First-principles data

Q: What does r2SCAN+rVV10 give for wurtzite GaN doped with 8.33% Sc on the cation sites ((0001) film, +1% biaxial strain, one Ga44Sc4N48 SQS, single-domain) (remark: this method missed its lab check)?
A: The piezoelectric constant d33,f of a clamped film (along its normal) is 3.51 pm/V.

Q: What does DFT (r2SCAN) give for polar orthorhombic (Pca21) HfO2 with Ti on 6.25% of the cation sites (single-domain (111) epitaxial film at +1% in-plane biaxial strain, single Hf30Ti2O64 SQS, 1 ∥ long axis, 3 ∥ polarization defined relative to the fluorite phase) (remark: not checked against measurements)?
A: The piezoelectric constant d33,f of a clamped film (along its normal) is -2.12 pm/V.

Q: What does DFT (r2SCAN) give for Mg/Hf co-substituted wurtzite AlN with cation-site fractions of 8.33% Mg and 8.33% Hf ((0001) film, -2% biaxial strain, one Al40Mg4Hf4N48 SQS, single-domain) (remark: the same calculation in r2SCAN+rVV10 missed its lab check)?
A: The piezoelectric constant d33,f of a clamped film (along its normal) is 3.98 pm/V.

Q: What does DFT (r2SCAN) give for o-Hf0.5Zr0.5O2 (Pca2₁, polar) (single-domain (101) epitaxial film at -1% in-plane biaxial strain, single Hf16Zr16O64 SQS, 1 ∥ long axis, 3 ∥ polarization defined relative to the fluorite phase) (remark: not checked against measurements)?
A: The piezoelectric constant d33,f of a clamped film (along its normal) is -5.00 pm/V.

Q: What does DFT (LDA) give for Gd-doped polar orthorhombic Hf0.5Zr0.5O2 (Pca2₁) with Gd on 12.5% of cation sites and charge-compensating vacancies on 3.12% of O sites (single-domain (111) epitaxial film at -2% in-plane biaxial strain, single Hf14Zr14Gd4O62 SQS, 1 ∥ long axis, 3 ∥ polarization defined relative to the fluorite phase) (remark: not checked against measurements)?
A: The piezoelectric constant d33,f of a clamped film (along its normal) is -2.30 pm/V.

Q: What does DFT (r2SCAN) give for polar orthorhombic (Pca21) HfO2 with Be on 3.12% of the cation sites and compensating vacancies on 1.56% of the O sites ((001) film at -2% biaxial strain, one quasi-random Hf31BeO63 cell, single domain, axis 1 the long one and 3 along the polarization as counted from fluorite) (remark: not checked against measurements)?
A: The piezoelectric constant d33,f of a clamped film (along its normal) is -2.30 pm/V.

Q: What does DFT (r2SCAN) give for o-HfO2 (Pca2₁, polar) (ε_biax = -3%, (011) film, monodomain, axes: 1 long, 3 along P (P = 0 in fluorite)) (remark: not checked against measurements)?
A: The piezoelectric constant d33,f of a clamped film (along its normal) is 0.01 pm/V.

Q: What does DFT (LDA) give for wurtzite Al0.75Sc0.25N with oxygen substituted on 6.25% of anion sites and a compensating cation-vacancy concentration of 2.08% of cation sites ((0001) film, +1% biaxial strain, one Al35Sc12N45O3 SQS, single-domain) (remark: the same calculation in r2SCAN+rVV10 missed its lab check)?
A: The piezoelectric constant d33,f of a clamped film (along its normal) is 12.27 pm/V.

Q: What does DFT (r2SCAN) give for Al,Ta-codoped polar orthorhombic Hf0.5Zr0.5O2 (Pca2₁) with 12.5% Al and 12.5% Ta on the cation sites (fully relaxed, one Hf12Zr12Al4Ta4O64 special quasirandom structure (SQS), single-domain, x_1 along the long axis and x_3 along P, with P referenced to fluorite) (remark: not checked against measurements; the polar phase is strongly distorted; functionals disagree widely)?
A: The piezoelectric constant d33,f of a clamped film (along c) is -7.85 pm/V.

Q: What does r2SCAN+rVV10 give for polar orthorhombic (Pca21) Hf0.5Zr0.5O2 with Ti on 6.25% of the cation sites (single-domain (001) epitaxial film at +3% in-plane biaxial strain, single Hf15Zr15Ti2O64 SQS, 1 ∥ long axis, 3 ∥ polarization defined relative to the fluorite phase) (remark: not checked against measurements)?
A: The piezoelectric constant d33,f of a clamped film (along its normal) is -9.48 pm/V.

Task: estimate the DFT-PBEsol result for Al,Ti-codoped polar orthorhombic (Pca2_1) Hf0.5Zr0.5O2 with Al on 12.5% and Ti on 6.25% of the cation sites and compensating vacancies on 3.12% of the O sites (fully relaxed, one Hf13Zr13Al4Ti2O62 special quasirandom structure (SQS), single-domain, x_1 along the long axis and x_3 along P, with P referenced to fluorite) (remark: not checked against measurements; a more distorted form of the stress-free polar phase is lower).
Answer: piezoelectric constant d33,f of a clamped film (along c) -7.08 pm/V

Q: What does DFT (r2SCAN) give for Sr-doped polar orthorhombic HfO2 (Pca2₁) with Sr on 3.12% of cation sites and charge-compensating vacancies on 1.56% of O sites (single-domain (111) epitaxial film at -2% in-plane biaxial strain, single Hf31SrO63 SQS, 1 ∥ long axis, 3 ∥ polarization defined relative to the fluorite phase) (remark: not checked against measurements)?
A: The piezoelectric constant d33,f of a clamped film (along its normal) is -3.69 pm/V.

Task: estimate the hybrid DFT (HSE06) result for polar orthorhombic (Pca21) HfO2 with Al on 12.5% of the cation sites and F on 6.25% of the anion sites (stress-free, one quasi-random Hf28Al4O60F4 cell, single domain, axis 1 the long one and 3 along the polarization as counted from fluorite) (remark: not checked against measurements; a more distorted form of the stress-free polar phase is lower).
Answer: piezoelectric constant d33,f of a clamped film (along c) -6.32 pm/V

Task: estimate the r2SCAN+rVV10 result for Gd-doped polar orthorhombic HfO2 (Pca2₁) with Gd on 6.25% of cation sites and charge-compensating vacancies on 1.56% of O sites (single-domain (111) epitaxial film at -3% in-plane biaxial strain, single Hf30Gd2O63 SQS, 1 ∥ long axis, 3 ∥ polarization defined relative to the fluorite phase) (remark: not checked against measurements).
Answer: piezoelectric constant d33,f of a clamped film (along its normal) -4.36 pm/V

Task: estimate the DFT (r2SCAN) result for o-ZrO2 (Pca2₁, polar) (ε_biax = -1%, (111) film, monodomain, axes: 1 long, 3 along P (P = 0 in fluorite)) (remark: not checked against measurements).
Answer: piezoelectric constant d33,f of a clamped film (along its normal) -3.08 pm/V

Task: estimate the DFT (LDA) result for wurtzite Al0.75Sc0.25N doped with 8.33% Y on the cation sites ((0001) film, -1% biaxial strain, one Al32Sc12Y4N48 SQS, single-domain) (remark: the same calculation in r2SCAN+rVV10 missed its lab check).
Answer: piezoelectric constant d33,f of a clamped film (along its normal) 10.37 pm/V